{"formula": "Zr2Co", "sg": "Pnma", "xc": "r²SCAN", "optical dielectric constant (real part, 633 nm)": 7.3, "optical dielectric constant (imaginary part, 633 nm)": 23}
{"formula": "ErMoC2", "sg": "Pnma", "xc": "r²SCAN", "optical dielectric constant (real part, 633 nm)": 4.1, "optical dielectric constant (imaginary part, 633 nm)": 20}
{"formula": "Rh3BiTe", "sg": "Pmc21", "xc": "r²SCAN", "optical dielectric constant (real part, 633 nm)": -1.1, "optical dielectric constant (imaginary part, 633 nm)": 26}
{"formula": "RuRh3", "sg": "Pm-3m", "xc": "r²SCAN", "optical dielectric constant (real part, 633 nm)": -36, "optical dielectric constant (imaginary part, 633 nm)": 38}
{"formula": "Ca2Ag2Au3", "sg": "C2/m", "xc": "r²SCAN", "optical dielectric constant (real part, 633 nm)": -12, "optical dielectric constant (imaginary part, 633 nm)": 11}
{"formula": "Ti3Co4In", "sg": "R-3m", "xc": "r²SCAN", "optical dielectric constant (real part, 633 nm)": 14, "optical dielectric constant (imaginary part, 633 nm)": 29}
{"formula": "Sr2NiCuSn4", "sg": "Amm2", "xc": "r²SCAN", "optical dielectric constant (real part, 633 nm)": 2.2, "optical dielectric constant (imaginary part, 633 nm)": 13}
{"formula": "Sc3PtAl3Sn2", "sg": "P-62m", "xc": "r²SCAN", "optical dielectric constant (real part, 633 nm)": 5.2, "optical dielectric constant (imaginary part, 633 nm)": 23}
{"formula": "AgAu3", "sg": "P6_3/mmc", "xc": "r²SCAN", "optical dielectric constant (real part, 633 nm)": -13, "optical dielectric constant (imaginary part, 633 nm)": 3.4}
{"formula": "K3AuI", "sg": "P2_1/m", "xc": "r2SCAN+rVV10", "optical dielectric constant (real part, 633 nm)": 2.8, "optical dielectric constant (imaginary part, 633 nm)": 3.7}
{"formula": "SrAl2Si2", "sg": "P-3m1", "xc": "r²SCAN", "optical dielectric constant (real part, 633 nm)": 18, "optical dielectric constant (imaginary part, 633 nm)": 9.5}
{"formula": "TmCo4B", "sg": "P6/mmm", "xc": "r²SCAN", "optical dielectric constant (real part, 633 nm)": -6.0, "optical dielectric constant (imaginary part, 633 nm)": 24}
{"formula": "Cu2SbTe", "sg": "P-6m2", "xc": "r²SCAN", "optical dielectric constant (real part, 633 nm)": -17, "optical dielectric constant (imaginary part, 633 nm)": 14}
{"formula": "Ti4Ru3Ir", "sg": "Pmmm", "xc": "r²SCAN", "optical dielectric constant (real part, 633 nm)": 21, "optical dielectric constant (imaginary part, 633 nm)": 34}
{"formula": "MoCoP2", "sg": "P6_3/mmc", "xc": "r²SCAN", "optical dielectric constant (real part, 633 nm)": 5.1, "optical dielectric constant (imaginary part, 633 nm)": 20}
{"formula": "Sc2ZrN3", "sg": "P-3m1", "xc": "r²SCAN", "optical dielectric constant (real part, 633 nm)": -0.83, "optical dielectric constant (imaginary part, 633 nm)": 0.89}